## TaNbN2 (space group Pmma)
r2SCAN results
unit-cell edge length a: 5.601 angstrom
lattice parameter b: 2.959 angstrom
c lattice constant: 5.127 angstrom
density: 11.80 g/cc
⟨d$_{NN}$⟩: 2.206 angstrom